DFT results

Formula & Space group & System & Theory & Remark & Result \\
\hline
B-Ta₂O₅ & - & Sc_{Ta}, with the pure elements as reservoirs & hybrid DFT (HSE06) & a hybrid suits this metal reservoir poorly; not checked against measurements & formation energy with the Fermi level at midgap 0.93 eV; energetically most favorable charge state, Fermi level halfway between VBM and CBM -2 e; energy of formation for net charge 0 with the electron chemical potential at the VBM 3.35 eV; energy of formation for net charge -2 with the electron chemical potential at the VBM 5.69 eV \\
C54 TiSi₂ & - & Ti_{Si} & RPBE & not checked against measurements & V_rel 5.9 Å³; slope of the defect formation energy versus biaxial strain in the (001) plane (tensile positive) -27 meV/%; slope of defect formation energy vs. axial tensile strain, uniaxial stress in the [100] direction -22 meV/% \\
amorphous InGaZnO_x (In/Ga/Zn molar ratio 1/1/2) & - & O atom (bonded to 1 In, 1 Ga and 2 Zn; 2.84 Å from the defect) at an O vacancy (charge +2; the missing O was bonded to 1 In, 1 Ga and 2 Zn; nearest metals Zn at 2.4 Å, In at 2.5 Å, Zn at 2.7 Å, Zn at 2.9 Å and Ga at 3.0 Å) & HSE06 on r²SCAN geometries & such values missed their lab check; a learned potential made the glass; includes a lasting rearrangement of the glass; the sign means little, as η is near 1 & ¹⁷O quadrupolar coupling constant C_Q 3.65 MHz \\
reaction Rh(cod)(Cp)* → Rh(cyclo[CH2CH2CHCHCH2CHCHCH])(Cp)* + H* on Rh(211) & - & cod: 1,5-cyclooctadiene & r²SCAN+rVV10//rev-vdW-DF2 & this method puts whole depositions too far uphill; the slab's lower magnetic state isn't used & reaction energy with each species adsorbed separately -1.33 eV \\
gaseous Fe(CO)4 & - & name: tetracarbonyliron & ωB97M-V//ωB97X-D3(BJ) & a ground state's spin is unsure & energy change on structural relaxation of the cation after vertical ionization -0.97 eV; E(anion//anion) − E(anion//neutral) -0.56 eV \\
wurtzite GaN & P6₃mc & V_{N}, net spin 1 μB at charge +2 and 0 μB at charge +1 & HISS & one charge is never the lowest (negative U); such values missed their lab check & ΔE_rel at q = +2, initial geometry q = +1 0.93 eV; Huang-Rhys parameter for charge state +2, from the relaxed geometry of charge state +1 37; effective phonon frequency ħΩ for charge state +2 in the +2/+1 configuration coordinate diagram 23 meV; ΔE_rel at q = +1, initial geometry q = +2 1.01 eV; Huang-Rhys parameter for charge state +1, from the relaxed geometry of charge state +2 36; effective phonon frequency ħΩ for charge state +1 in the +2/+1 configuration coordinate diagram 25 meV \\
SiOCH model surface of methylated a-SiO₂ (2.8 Si-CH₃/nm², 1.4 OH/nm²) & - & Mo(C6H6)2 adsorbed, 1.45 nm² cell & r²SCAN+rVV10 & one patch of a glass that a learned potential made; the slab may have a lower form & Δμ per cell on adsorption (positive for positive end outward) 0.28 e Å; zero-point energy correction to the adsorption energy 0.04 eV; ΔS_ads (harmonic, 250 °C, 1 bar) -166 J/(mol K) \\
Zn+Zr co-substituted AlN in the zinc blende structure (cation site fractions: Zn 12.5%, Zr 12.5%) & - & stress-free, one quasi-random Al36Zn6Zr6N48 cell & r²SCAN+rVV10 & - & volume per cation 22.30 Å³ \\